{"compound": "monoclinic CaAgBiSe₃", "space_group": "P2₁/m, monoclinic", "method": "r2SCAN+rVV10", "per-atom electron population of the occupied Ag(4d) states": 9.8, "normalized first moment of the occupied Ag 4d projected density of states about the VBM [eV]": -3.90, "per-atom electron population of the occupied Bi(6s) states": 2.0, "normalized first moment of the occupied Bi 6s projected density of states about the VBM [eV]": -10.48, "per-atom electron population of the occupied Bi(6p) states": 2.3, "per-atom electron population of the occupied Se(4p) states": 4.9}
{"compound": "monoclinic Na₃PaU₂S₆", "space_group": "C2/m, monoclinic", "method": "DFT (r2SCAN)", "per-atom electron population of the occupied S(3p) states": 4.6, "occupied S 3p band center relative to the Fermi level [eV]": -4.22}
{"compound": "Sr3SmRhO6", "space_group": "R-3c", "method": "r2SCAN shifted to the HSE06 gap", "remark": "4f levels left out", "direct optical absorption onset E_onset at 1 μm⁻¹ [eV]": 4.06, "calculated optical absorption onset relative to Eg [eV]": 0.11, "direct optical absorption onset E_onset at 10 μm⁻¹ [eV]": 4.30, "direct-transition absorption coefficient α(589 nm) [per μm]": 0.00, "η_max of an ideal 0.5 μm thick solar cell (direct transitions only) [%]": 0.0}
{"compound": "Y4GaC2Bi", "space_group": "P-6m2", "method": "DFT (r2SCAN)", "electric field gradient Vzz at Ga [×10²¹ V/m²]": -21.7, "electric field gradient asymmetry η at the gallium nucleus": 0.00, "magnitude of e²qQ/h at the Ga site [MHz]": 89.6, "highest zero-field quadrupole resonance frequency of the Ga nuclei [MHz]": 44.8, "electric field gradient Vzz at C [×10²¹ V/m²]": 0.48, "electric field gradient asymmetry η at the carbon nucleus": 0.00}